Simulation summary

Co deposition on an Co(0001) substrate by thermal ALD with sequential exposures to Co(CH2CHCH2)(CO)3 and then CH3CH2OH, doses: 10 Pa for 2 s then 100 Pa for 10 s, with 5 s purges / a mean-field microkinetic model on r2SCAN+rVV10//rev-vdW-DF2 (worse than guessing on published processes) (remark: this model missed its lab check; the model has no sink for the precursor's carbon, so any that stays limits growth; saturation is unsure, as dense layers rebuild the surface; no growth of Co, with solid C favoured; that may be false, as this functional puts deposition too far uphill) / net GPC (Co, 100 °C) 0.00 atoms/nm²
thermal ALD of CoSi2 on Co/Si-terminated CoSi2(110) from Co(iPr-dad)2, then SiH2I2, doses: 10 Pa for 2 s then 100 Pa for 10 s, with 5 s purges, iPr-dad: 1,4-diisopropyl-1,4-diazabutadiene / a mean-field microkinetic model on r2SCAN+rVV10//rev-vdW-DF2 (worse than guessing on published processes) (remark: this model missed its lab check; the model has no sink for the precursor's carbon, so any that stays limits growth; some by-products' volatility is assumed; no growth of CoSi2, with solid C favoured; that may be false, as this functional puts deposition too far uphill) / net GPC (Co, 400 °C) 0.00 atoms/nm² / net GPC (Si, 400 °C) 0.00 atoms/nm²